Computed values

With r2SCAN, we obtain for Zr4P3S [#166] a bulk resistivity times mean free path along the axis where the product is largest of 30.1 ×10⁻¹⁶ Ω m².

Calculations on MoPt3 [I4/mmm] with r2SCAN yield a magnetic moment of 0.12 μ_B/atom.